First-principles data

scalar-relativistic ωB97M-V predicts that an isolated Tc⁰–Ir⁰ atom pair (lowest electronic state found, head-on collision, vs. center-of-mass energy) (remark: not checked against measurements; lacks spin-orbit coupling, which matters here) has an internuclear separation at closest approach for E = 1 eV of 1.749 Å, an internuclear separation at closest approach for E = 3 eV of 1.683 Å, an internuclear separation at closest approach for E = 10 eV of 1.555 Å, an internuclear separation at closest approach for E = 30 eV of 1.388 Å and an internuclear separation at closest approach for E = 100 eV of 1.169 Å.
scalar-relativistic PBE0 predicts that an isolated H⁰–Ca⁰ atom pair (lowest electronic state found, head-on collision, vs. center-of-mass energy) (remark: not checked against measurements) has an internuclear separation at closest approach for E = 1 eV of 1.313 Å, an internuclear separation at closest approach for E = 3 eV of 1.182 Å, an internuclear separation at closest approach for E = 10 eV of 0.933 Å, an internuclear separation at closest approach for E = 30 eV of 0.673 Å, an internuclear separation at closest approach for E = 100 eV of 0.4436 Å and an internuclear separation at closest approach for E = 300 eV of 0.2721 Å.
scalar-relativistic MP2 predicts that an isolated pair of neutral Cr and Pb atoms (lowest electronic state found, head-on collision, by centre-of-mass energy) (remark: not checked against measurements; less sure, as one determinant describes the pair poorly) has an internuclear separation at closest approach for E = 3000 eV of 0.4732 Å.
scalar-relativistic ωB97M-V gives an isolated Cd⁰–Sb⁰ atom pair (lowest electronic state found, head-on collision, vs. center-of-mass energy) (remark: not checked against measurements) an internuclear separation at closest approach for E = 1 eV of 2.293 Å, an internuclear separation at closest approach for E = 3 eV of 2.060 Å, an internuclear separation at closest approach for E = 10 eV of 1.786 Å, an internuclear separation at closest approach for E = 30 eV of 1.521 Å, an internuclear separation at closest approach for E = 100 eV of 1.237 Å and an internuclear separation at closest approach for E = 300 eV of 0.988 Å.
scalar-relativistic LDA gives an isolated Ca⁰–Cu⁰ atom pair (lowest electronic state found, head-on collision, vs. center-of-mass energy) (remark: not checked against measurements) an internuclear separation at closest approach for E = 1000 eV of 0.511 Å and an internuclear separation at closest approach for E = 3000 eV of 0.3431 Å.
scalar-relativistic Hartree-Fock gives an isolated Sc⁰–Cs⁰ atom pair (lowest electronic state found, head-on collision, vs. center-of-mass energy) (remark: not checked against measurements) an internuclear separation at closest approach for E = 3 eV of 2.437 Å, an internuclear separation at closest approach for E = 10 eV of 1.940 Å, an internuclear separation at closest approach for E = 30 eV of 1.569 Å, an internuclear separation at closest approach for E = 100 eV of 1.187 Å, an internuclear separation at closest approach for E = 300 eV of 0.890 Å and an internuclear separation at closest approach for E = 1000 eV of 0.615 Å.
scalar-relativistic ωB97M-V predicts that an isolated Sr⁰–Pt⁰ atom pair (lowest electronic state found, head-on collision, vs. center-of-mass energy) (remark: not checked against measurements) has an internuclear separation at closest approach for E = 300 eV of 0.953 Å, an internuclear separation at closest approach for E = 1000 eV of 0.712 Å and an internuclear separation at closest approach for E = 3000 eV of 0.521 Å.
scalar-relativistic MP2 gives an isolated Au⁰–Pb⁰ atom pair (lowest electronic state found, head-on collision, vs. center-of-mass energy) (remark: not checked against measurements; lacks spin-orbit coupling, which matters here) an internuclear separation at closest approach for E = 1 eV of 2.025 Å, an internuclear separation at closest approach for E = 3 eV of 1.946 Å, an internuclear separation at closest approach for E = 10 eV of 1.789 Å, an internuclear separation at closest approach for E = 30 eV of 1.586 Å and an internuclear separation at closest approach for E = 100 eV of 1.322 Å.
scalar-relativistic r²SCAN gives an isolated Sc⁰–Ru⁰ atom pair (lowest electronic state found, head-on collision, vs. center-of-mass energy) (remark: not checked against measurements) an internuclear separation at closest approach for E = 1000 eV of 0.582 Å and an internuclear separation at closest approach for E = 3000 eV of 0.3998 Å.
scalar-relativistic LDA gives an isolated Ge⁰–Tl⁰ atom pair (lowest electronic state found, head-on collision, vs. center-of-mass energy) (remark: not checked against measurements; lacks spin-orbit coupling, which matters here) an internuclear separation at closest approach for E = 1 eV of 1.926 Å, an internuclear separation at closest approach for E = 3 eV of 1.825 Å, an internuclear separation at closest approach for E = 10 eV of 1.639 Å, an internuclear separation at closest approach for E = 30 eV of 1.420 Å and an internuclear separation at closest approach for E = 100 eV of 1.161 Å.
scalar-relativistic CCSD(T) gives an isolated Al⁰–La⁰ atom pair (lowest electronic state found, head-on collision, vs. center-of-mass energy) (remark: not checked against measurements; a point of its curve is missing) an internuclear separation at closest approach for E = 3000 eV of 0.3713 Å.
scalar-relativistic CCSD(T) gives an isolated Li⁰–Cl⁰ atom pair (lowest electronic state found, head-on collision, vs. center-of-mass energy) (remark: not checked against measurements) an internuclear separation at closest approach for E = 1 eV of 1.350 Å, an internuclear separation at closest approach for E = 3 eV of 1.285 Å, an internuclear separation at closest approach for E = 10 eV of 1.134 Å, an internuclear separation at closest approach for E = 30 eV of 0.893 Å, an internuclear separation at closest approach for E = 100 eV of 0.594 Å and an internuclear separation at closest approach for E = 300 eV of 0.4034 Å.
scalar-relativistic ωB97M-V gives an isolated Li⁰–Si⁰ atom pair (lowest electronic state found, head-on collision, vs. center-of-mass energy) (remark: not checked against measurements) an internuclear separation at closest approach for E = 1 eV of 1.632 Å, an internuclear separation at closest approach for E = 3 eV of 1.481 Å, an internuclear separation at closest approach for E = 10 eV of 1.140 Å, an internuclear separation at closest approach for E = 30 eV of 0.835 Å, an internuclear separation at closest approach for E = 100 eV of 0.581 Å and an internuclear separation at closest approach for E = 300 eV of 0.3859 Å.
scalar-relativistic ωB97M-V predicts that an isolated Sb⁰–Os⁰ atom pair (lowest electronic state found, head-on collision, vs. center-of-mass energy) (remark: not checked against measurements) has an internuclear separation at closest approach for E = 1000 eV of 0.752 Å and an internuclear separation at closest approach for E = 3000 eV of 0.554 Å.
scalar-relativistic LDA predicts that an isolated Te⁰–Au⁰ atom pair (lowest electronic state found, head-on collision, vs. center-of-mass energy) (remark: not checked against measurements) has an internuclear separation at closest approach for E = 1000 eV of 0.769 Å and an internuclear separation at closest approach for E = 3000 eV of 0.566 Å.
scalar-relativistic Hartree-Fock gives an isolated pair of neutral Al and Ti atoms (lowest electronic state found, head-on collision, by centre-of-mass energy) (remark: not checked against measurements) an internuclear separation at closest approach for E = 1 eV of 2.151 Å, an internuclear separation at closest approach for E = 3 eV of 1.892 Å, an internuclear separation at closest approach for E = 10 eV of 1.547 Å, an internuclear separation at closest approach for E = 30 eV of 1.225 Å, an internuclear separation at closest approach for E = 100 eV of 0.927 Å and an internuclear separation at closest approach for E = 300 eV of 0.653 Å.